- ScZrW4 (space group F-43m): r²SCAN intensity reflection coefficient at 450 nm 61 %, intensity reflection coefficient at 550 nm 62 %, intensity reflection coefficient at 633 nm 58 %, intensity reflection coefficient at 650 nm 58 %